Formula  Symmetry  Case  Theory  Remark  Magnetization M [μB/atom]
Cu3Co  I4/mmm  -  hybrid DFT (HSE06)  -  0.5
MnSeTe  -  two-dimensional crystal, parallel-stacked bilayer, Se on top of Se  rVV10  -  1.0
Na2TiCrSe4  P2/m  -  DFT (LDA)  -  0.5
Ga2Np  P6/mmm  -  hybrid DFT (HSE06)  -  1.5
LaPrS2Cl2  P4mm  1 + 1 superlattice  WC  -  0.3
MnCo3Al2Ga2  P4mm  2 + 2 superlattice  DFT-PBEsol  doubtful: a reported test of magnetic order or of stability may not show what is said of it  0.3
MnCuNaTeSe  P3m1  2:2 superlattice  hybrid DFT (HSE06)  -  1.0
InCuYTbC  Pmmm  1:1 superlattice  DFT-PBEsol  -  1.2
AlCu2Ti  P4/mmm  -  PBEsol+SOC  -  0.2
Co3Ru3Al5Ge  Cmmm  2 + 2 superlattice  v2-sregTM  -  0.1
Zn4RhCoMn2  P4/mmm  1:1 superlattice  DFT (LDA)  -  1.0
Ir2Ti2Gd  I4/mmm  -  DFT (r2SCAN)  -  1.6
W2MnMgO8  P2  1:1 superlattice  optB88-vdW  not the ground state  0.4
AgFeY2  P4/mmm  -  DFT (LDA)  -  0.0
WTiSi2O8  Imm2  1:1 superlattice  rSCAN  -  0.0
Ni2Pd2Fe6CoMn  Pm  2:2 superlattice  DFT-PBEsol  doubtful  1.3
TaNbRu2Co2Al2  P-4m2  2 + 2 superlattice  SOGGA  -  0.2
alpha-MnSe  Fm-3m  -  hybrid DFT (HSE06)  not the ground state  2.5
Na2ZnFeF6  C2/m  1 + 1 superlattice  DFT (r2SCAN)  -  0.4
Mn2SSe2  -  sheet, two layers, turned 180°, Se over S  hybrid DFT (HSE06)  -  1.6
MnCoNi2  P4/mmm  -  PBEsol+SOC  -  1.1
InNi2Pr  Pmma  -  LDA+U  -  0.5
Ba2Co3Rh3Pb4  P6/mmm  1 + 1 superlattice  DFT (r2SCAN)  doubtful  0.2
Fe2Co4AlGa  P4/nmm  2 + 2 superlattice  PBEsol+SOC  -  1.2
IrFe3Ti2Hf2  P4mm  2:2 superlattice  DFT (r2SCAN)  doubtful  0.1
InSmSe2  R-3m  -  DFT-PBEsol  -  1.4
PdPtFe2SiGe  P4mm  1:1 superlattice  MS0  -  0.6
Fe6AlGa  Pmmn  2 + 2 superlattice  hybrid DFT (HSE06)  doubtful: the cells may be in different spin or electronic states, so their differences needn't come from the stated change  2.0
CrSCl  -  two-dimensional crystal, parallel-stacked bilayer, Cl on top of Cl  DFT (LDA)  -  1.0
FeMo4  I4/m  -  rMS-RPBEl  -  0.5
VZrTe4  P-3m1  2:2 superlattice  r²SCAN+rVV10  -  0.2
GaCdNiCo2CuFe2  P-4m2  2:2 superlattice  DFT-PBEsol  -  1.0